First-principles data

SnMoHf₂S₈, 2D sheet by DFT-LDA => density of states within about 0.2 eV of the Fermi level 0.485 states/eV per atom, largest spin moment on one atom 0.017 μB